At the ωB97M-V//r²SCAN+rVV10 level, hexafluoroacetylacetone (enol) adsorbed on amorphous SiO2 with 4.1 OH per nm² (1.45 nm² cell) (remark: not checked against measurements; one patch of a glass that a learned potential made; the slab has a lower form) shows an energy change on adsorption of the intact molecule (negative if bound) of -0.91 eV.